Computed values

1. Pu3CeNa3S8 [R-3m, no. 166]: r2SCAN+rVV10 nearest neighbours (Ce–S) 2.74 Å, nearest neighbours (Pu–S) 2.79 Å, nearest neighbours (Na–S) 2.92 Å